{"formula": "Bi₂PdSrO₆", "sg": "R3", "case": "Si dopant on a Bi site (Si_Bi) (site 2 of 2), 1-in-8 replacement", "xc": "HSE06 hybrid DFT", "theoretical widest gap near the Fermi level [eV]": 1.154, "theoretical gap between filled and empty levels [eV]": 0.233, "net spin moment of the cell [μB]": 1, "largest spin moment on one atom [μB]": 0.230}
{"formula": "Sn₄Ge₉Si₃", "sg": "P1", "case": "neutral Ge-site vacancy (V_Ge) (site 3 of 9), pure-element reservoirs, 32-atom supercell", "xc": "MACE-MPA-0 (machine-learned potential)", "formation energy [eV]": 1.06}
{"formula": "NaGeP", "sg": "R3m", "case": "Li dopant on a Na site (Li_Na), 1-in-16 replacement", "xc": "r2SCAN meta-GGA", "lattice constant a [Å]": 3.632, "lattice constant c [Å]": 16.96, "mean distance from the doped site to its 14 nearest neighbours [Å]": 3.348, "change in volume per atom [%]": -0.559}
{"formula": "Cu₃YP₂ (001)", "sg": "C2/m", "case": "12.7 Å thick film", "xc": "HSEsol", "theoretical band gap [eV]": 0.00}
{"formula": "VAg₃Te₄", "sg": "P4̄3m", "case": "As dopant on a Te site (As_Te), 1-in-16 replacement", "xc": "PET-MAD-S 1.6+D3(BJ) (machine-learned potential)", "substitution energy [eV]": 0.68}
{"formula": "layered perovskite Ta₂SrLi₂O₇", "sg": "I4/mmm", "case": "F dopant on an O site (F_O) (5-fold site), 1-in-14 replacement", "xc": "MGGAC", "remark": "doubtful", "net spin moment of the cell [μB]": 0.244, "largest spin moment on one atom [μB]": 0.064}
{"formula": "Ti₅Si₃O", "sg": "P6₃/mcm", "case": "neutral N interstitial (Nᵢ), pure-element reservoirs, 36-atom supercell", "xc": "MACE-MPA-0 (machine-learned potential)", "formation energy [eV]": -0.30}
{"formula": "BeInAlSe4", "sg": "I-4", "case": "neutral Be vacancy, 56-atom cell, from the pure elements", "xc": "DFT (PBEsol)", "formation energy [eV]": 2.98}